amorphous In-Ga-Zn oxide (In:Ga:Zn = 4:2:3), In atom (bonded to 5 O; 3.84 Å from the defect) at an O vacancy holding one H (charge +1; as H on metal; the missing O was bonded to 3 In and 1 Zn; nearest metals In at 1.9 Å, Zn at 2.0 Å, In at 2.5 Å, In at 3.1 Å and Zn at 3.5 Å) by HSE06 on r2SCAN geometries (remark: such values missed their lab check, which had only other elements; a learned potential made the glass) -> QCC C_Q for In-115 282 MHz
wurtzite ZnO with 8.33% Ca on the cation sublattice, (0001) film at 0% biaxial strain, one quasi-random Zn44Ca4O48 cell, single domain by GGA-PBEsol (remark: the same calculation in r2SCAN+rVV10 missed its lab check) -> out-of-plane d33,f of a substrate-clamped film 7.53 pm/V
a free-standing (100) film of 6 cation layers cut from polar orthorhombic (Pca21) HfO2, polar axis c, with 2 × (O replaced by 2 F) on each face per 25 Å² cell by one-shot HSE06 on r2SCAN+rVV10 orbitals and geometries (remark: not checked against measurements) -> surface formation energy (mean of both faces, relative to the crystal and free HF and H2O at 0 K) -1.1 J/m^2, excess energy over the bulk monoclinic (P21/c) polymorph and free HF and H2O molecules at 0 K -210.7 meV per cation, E_rel of the parent crystal (reference: bulk monoclinic P21/c) 71.9 meV per cation, oxygen-to-fluorine substitution energy of the bare film per O replaced by 2 F (reactant HF, byproduct H2O, negative if favorable) -2.055 eV, ionisation potential shift relative to the clean slab (measured from the bulk valence band maximum, averaged over the two faces) 1.42 eV
AlBaGeF (P4/nmm), r2SCAN structure by HSE06 + Boltzmann transport with a constant relaxation time (remark: the same calculation in r2SCAN missed its lab check on Hall coefficients for a constant mean free path; it may really have a gap in this method; the mean Hall coefficient's sign depends on the scattering that is assumed; may not be converged; so anisotropic that a polycrystal's value can lie far from the mean; numerically unsure, as it hardly conducts in one direction) -> ordinary low-field Hall coefficient RH for B ∥ a at 295 K (negative for electrons) -52.7 ×10⁻¹⁰ m³/C, ordinary Hall coefficient R0 in the low-field limit (T = 295 K, H ∥ c, negative for electrons) -39.6 ×10⁻¹⁰ m³/C, ordinary Hall effect (OHE) coefficient averaged over orientations at 295 K (weak field, negative for electrons) -48.3 ×10⁻¹⁰ m³/C
gaseous RuCl2 by ωB97M(2)//PBE0-D3(BJ) (remark: spin-orbit coupling is treated only roughly) -> energy of the broken-symmetry triplet relative to the quintet 81.5 kJ/mol
gaseous WO2Me2, name: dimethyldioxotungsten by ωB97X-D3(BJ) -> ZPVE 2.109 eV
(CH3)2NNH2 adsorbate on Ir(111) by r2SCAN+rVV10//rev-vdW-DF2 (remark: the same calculation in rev-vdW-DF2 missed its lab check) -> ΔE_ads (negative for stable adsorption) -2.19 eV, formation energy relative to CH4(g), NH3(g) and H2(g) 1.56 eV
zinc-blende ZnS, pair made of interstitial hydrogen and interstitial hydrogen (H_i–H_i), in its lowest form at each charge by HSE (remark: the pair may not be bound; not checked against measurements) -> thermodynamic transition level ε(+2/0) relative to the valence band maximum at a hydrostatic volumetric strain of -1.5% 0.702 eV, thermodynamic transition level ε(+2/0) relative to the valence band maximum at a hydrostatic volumetric strain of +1.5% 0.864 eV, charge transition level ε(+2/0) relative to the VBM at -2% biaxial strain in the (001) plane, most favorable defect orientation 0.659 eV, charge transition level ε(+2/0) relative to the VBM at +2% biaxial strain in the (001) plane, most favorable defect orientation 0.789 eV, thermodynamic transition level (+2/0) relative to the valence band maximum, uniaxial stress along [110] giving -1% strain, energetically preferred orientation 0.724 eV, thermodynamic transition level (+2/0) relative to the valence band maximum, uniaxial stress along [110] giving +1% strain, energetically preferred orientation 0.788 eV
amorphous indium gallium oxide with an atomic In:Ga ratio of 3:1, O atom (bonded to 2 In and 1 Ga; 3.44 Å from the defect) at an O vacancy (charge 0; the missing O was bonded to 2 In and 1 Ga; nearest metals Ga at 1.6 Å, In at 2.2 Å, In at 2.6 Å, Ga at 3.0 Å and In at 3.6 Å) by LAK on r2SCAN geometries (remark: such values missed their lab check; a learned potential made the glass) -> ¹⁷O NMR quadrupolar coupling parameter C_Q 5.04 MHz
H_i defect in amorphous In-Ga-Zn oxide, cation ratio In:Ga:Zn = 2:2:1, 168-atom sample no. 8, Fermi level at the conduction band minimum, against ½H2 by DD-PBE0 (remark: a learned potential made the glass; not checked against measurements) -> min. E_f over sites (charge state +1) -0.49 eV, formation energy E_f at the most favorable site for charge -1, with the -1 state restricted to the hydride 0.25 eV, minimum E_form over sites (q = -1, hydroxyl next to 2 trapped electrons) -0.08 eV
wurtzite AlN with In on 16.7% of the cation sites, with the dopants filling whole columns along c, stress-free, Al40In8N48 cell, lowest unconstrained path found for polarization reversal in 48 formula units by LDA (remark: not checked against measurements) -> barrier height for polarization switching 99.8 meV per formula unit
amorphous indium zinc oxide with an atomic In:Zn ratio of 1:1, Zn atom (bonded to 4 O at 1.89 to 2.04 Å) (the higher in coupling of 2 such), defect-free, quenched sample 1 by r2SCAN with semicore states (remark: such values missed their lab check; a learned potential made the glass) -> ⁶⁷Zn NQCC (C_Q) -23.0 MHz
O in-diffusion at Al/Co-terminated CoAl(110), 1.5 O atoms/nm², from its most stable site up to 2.15 Å deep to that 2.15 to 4.3 Å deep by BEEF-vdW on rescaled rev-vdW-DF2 geometries (remark: not checked against measurements) -> overall classical barrier height (ZPE excluded) 0.76 eV
a-Al2O3 (7.2 OH/nm²), reaction GeH4 → GeH3* + H*, 1.11 nm² cell, gas at 10 Pa by transition-state theory on HSE06-D3(BJ)//r2SCAN+rVV10 (remark: r2SCAN+rVV10 missed its lab check on sticking probabilities; includes a surface proton's move; one patch of a glass that a learned potential made; the slab has a lower form; with estimated vibrations) -> log10 of the rate constant from the adsorbed state in s⁻¹ at 250 °C -0.4
MoO(NH3)Cl4_ads → MoOCl4_ads + NH3_ads on Mo2N(001) (β phase, Mo/N surface termination) by harmonic transition-state theory on rev-vdW-DF2 (remark: this method missed its lab check on barriers; only an estimate, as no saddle converged; further bonds break past the saddle) -> log₁₀ of the forward rate constant kf (s⁻¹) at 200 °C 11.1, log₁₀ of the forward rate constant kf (s⁻¹) at 300 °C 11.8, log₁₀ of the forward rate constant kf (s⁻¹) at 400 °C 12.3
Ru atom dissolved interstitially in amorphous Nb2O5, charge 0, mean over cells by DD-PBE0 on r2SCAN geometries (remark: not checked against measurements; a learned potential made the glass) -> overall barrier to travel 10 Å from the most stable position 2.27 eV